crystal	symmetry	case	method	remark	result
WC-type NbN	P-6m2	-	DFT-PBEsol	-	density of states within about 0.4 eV of the Fermi level 0.133 states/eV per atom
L12 Fe3Al	No. 221	neutral Fe-on-Al antisite defect (Fe(Al)), 32-atom supercell, Fe-rich conditions	DFT-PBEsol	-	formation energy 1.05 eV
cubic SnZrSr2O6	No. 225	-	DFT-PBE	-	formation energy -2.72 eV/atom
HfTiS2Se2	P2/m	sheet, 2 layers	PBE+D3(BJ)	-	cleavage energy 0.49 J/m2
orthorhombic NbTiO4	No. 65	-	DFT (LDA)	-	formation energy -3.18 eV/atom
L12 LaPd3	Pm-3m	neutral La vacancy, 32-atom cell, Pd-rich	PET-OMat-S (machine-learned potential)	-	formation energy 1.66 eV
trigonal GaInSb2(11-20) surface	No. 156	d_slab = 9.1 Å	DFT-r2SCAN	-	ionization energy 4.97 eV
Tl	P63/mmc	(0001) surface, 11.1 Å film	DFT-PBE	-	mean distance to the nearest neighbour 3.394 Å; distance between the film's outermost nuclei 8.089 Å; shortest distance between two atoms 3.344 Å
tetragonal PtW(110) surface	No. 123	d_slab = 11.6 Å	DFT-r2SCAN	-	density of states within about 0.2 eV of the Fermi level 0.830 states/eV per atom
In8N7As	Cm	Zn substituting for In (site 8 of 8), 12.5% Zn	DFT-r2SCAN	doubtful	density of states within about 0.4 eV of the Fermi level 0.150 states/eV per atom
trigonal Ga4Se3S	No. 156	(0001) biaxial strain, ε_∥ = -2.4%	HSE06@PBE	-	calculated widest gap near the Fermi level 2.066 eV; calculated gap between filled and empty levels 2.066 eV
trigonal Ag2BaS2(11-20) surface	No. 164	d_slab = 8.6 Å	PBE0@PBE	-	calculated smallest direct gap 2.865 eV